Simulation summary

We ran r2SCAN+U on Na<sub>7</sub>Fe<sub>3</sub>O<sub>8</sub> (P-1, triclinic) and found that its bulk-to-shear modulus ratio is 2.05, its longitudinal sound velocity v<sub>L</sub> is 5.55 km/s, its transverse acoustic velocity is 3.01 km/s, its mean sound velocity v<sub>m</sub> is 3.36 km/s, its Debye characteristic temperature is 421 K and its minimum phonon thermal conductivity is 1.1 W/mK.